r²SCAN+U gives BeFe2O4 (Pnma) a mass density of 4.64 g/cm^3 and an energy above the convex hull of competing phases of 29 meV/atom.

r²SCAN predicts that Sc<sub>6</sub>CP<sub>2</sub> (P2<sub>1</sub>/c) has a mass density of 3.40 g/cm^3, an energy above the convex hull of competing phases of -5 meV/atom, a cohesive energy of 5.27 eV/atom and a DOS at the Fermi level of 0.52 per eV per atom.

In the lab, Ni2P2O7 (β, C2/m) shows a density of 4.1698 g/cm³ (single crystal, 853 K, X-ray density, high-temperature Weissenberg X-ray). r²SCAN+U gives α-Ni<sub>2</sub>P<sub>2</sub>O<sub>7</sub> (P2<sub>1</sub>/c) a mass density of 4.09 g/cm^3 and an energy above the convex hull of competing phases of -11 meV/atom.

r²SCAN predicts that Mg<sub>2</sub>MnPd<sub>5</sub> (Pbam) has a mass density of 8.66 g/cm^3, an energy above the convex hull of competing phases of 8 meV/atom, a cohesive energy of 3.97 eV/atom and a DOS at the Fermi level of 0.28 per eV per atom.